DFT results

## N1 Sc2 Sn1 Ti1 in No. 123
DFT (PBEsol) results
C33: 278.9 GPa
C44: 77.28 GPa
Poisson's ratio (Hill): 0.259
isotropic aggregate V_P: 6.441 km s⁻¹
polycrystalline transverse sound velocity: 3.675 km s⁻¹
Θ_D (elastic): 480.8 K

## K2PF5 in I4mm
DFT (PBEsol) results
C33: 34.64 GPa
C44: 8.31 GPa
Poisson's ratio (Hill): 0.300
isotropic aggregate V_P: 3.532 km s⁻¹
polycrystalline transverse sound velocity: 1.887 km s⁻¹
Θ_D (elastic): 246.7 K

## Au4 Hf1 in No. 87
hybrid DFT (HSE06) results
C33: 187.8 GPa
C44: 77.03 GPa
Poisson's ratio (Hill): 0.374
isotropic aggregate V_P: 3.486 km s⁻¹
polycrystalline transverse sound velocity: 1.565 km s⁻¹
Θ_D (elastic): 201.2 K

## Cd1 Hg1 Mg2 Se4 in No. 121
DFT (PBEsol) results
C33: 57.45 GPa
C44: 21.25 GPa
Poisson's ratio (Hill): 0.364
isotropic aggregate V_P: 3.650 km s⁻¹
polycrystalline transverse sound velocity: 1.686 km s⁻¹
Θ_D (elastic): 187.9 K

## Br1 Na1 O6 Pd1 in No. 149
DFT (PBEsol) results
C33: 49.34 GPa
C44: 17.15 GPa
Poisson's ratio (Hill): 0.274
isotropic aggregate V_P: 4.923 km s⁻¹
polycrystalline transverse sound velocity: 2.747 km s⁻¹
Θ_D (elastic): 393.1 K

## Pb1 Si3 Sn4 in No. 160
DFT (PBEsol) results
C33: 98.03 GPa
C44: 22.63 GPa
Poisson's ratio (Hill): 0.286
isotropic aggregate V_P: 3.877 km s⁻¹
polycrystalline transverse sound velocity: 2.122 km s⁻¹
Θ_D (elastic): 227.9 K

## Mo1 Ta2 W2 in No. 107
DFT (PBEsol) results
C33: 440.2 GPa
C44: 99.06 GPa
Poisson's ratio (Hill): 0.320
isotropic aggregate V_P: 4.968 km s⁻¹
polycrystalline transverse sound velocity: 2.559 km s⁻¹
Θ_D (elastic): 336.7 K

## Y4CuZn2Al in R-3m
DFT (PBEsol) results
C33: 133.5 GPa
C44: 31.90 GPa
Poisson's ratio (Hill): 0.285
isotropic aggregate V_P: 4.564 km s⁻¹
polycrystalline transverse sound velocity: 2.502 km s⁻¹
Θ_D (elastic): 298.0 K